First-principles data

Within PBEsol, cubic Co$_2$CrGe in Fm-3m (-4.5% equibiaxial strain in (110), other strain components zero) (remark: doubtful) is found to have an E$_{strained}$ − E$_{unstrained}$ of 91.03 meV per atom.
Within MACE-MPA-0 (machine-learned potential), orthorhombic PdHf$_2$N in Cmcm (+1% [100] uniaxial strain) is found to have an E$_{strained}$ − E$_{unstrained}$ of 0.999 meV per atom and a uniaxial stress (+ tensile, − compressive) of 2.142 GPa.